Simulation summary

compound; space group; case; theory; remark; top optical phonon [cm-1]
Ga₂InAu; P4/mmm; -; vdW-DF2; "doubtful: it relaxed to a cell whose proportions differ from the given one's by over 8%; without LO-TO splitting"; 96
CoPtSi; F-43m; -; MACE-MPA-0 (machine-learned potential); without LO-TO splitting; 329
MnMg₄Se₂Te₃; Imm2; -; MACE-MPA-0 (machine-learned potential); "not the ground state; without LO-TO splitting"; 278
ZnNaAsO₄; I-4; -; SevenNet-l3i5 (machine-learned potential); without LO-TO splitting; 790
Zn₃PbSe₃Te; R3m; -; r2SCAN meta-GGA; without LO-TO splitting; 216
SnGeSi₂O₈; C2/m; -; DFT (PBEsol); without LO-TO splitting; 845
Bi₄SOSe₂Cl₄; Cm; ε_[001] = +3%, uniaxial; r2SCAN+D3(BJ); without LO-TO splitting; 479
ZrKO₃; C2/m; -; HSE06 hybrid DFT; without LO-TO splitting; 1032
Li₂PtSc; P4/mmm; external pressure of 10 GPa; HSE06 hybrid DFT; without LO-TO splitting; 481
Sc₃Se₂P₂; C2/m; -; SevenNet-l3i5 (machine-learned potential); without LO-TO splitting; 322
ordered Hf₀.₂Ti₀.₈S₂; C2/m; -; rVV10; without LO-TO splitting; 350
NbTaV₂C₄; Pmmm; -; PET-OMAD-S (machine-learned potential); without LO-TO splitting; 749
La3O4Cl; P4/mmm; -; PET-MAD-S 1.6 (machine-learned potential); without LO-TO splitting; 503
MgCsBr₃; P6₃/mmc; -; r2SCAN meta-GGA; without LO-TO splitting; 327
Au₂Ni; I4/mmm; -; AM05; without LO-TO splitting; 220
In₂CuTi₂Zr; I4/mmm; -; MACE-MPA-0 (machine-learned potential); without LO-TO splitting; 197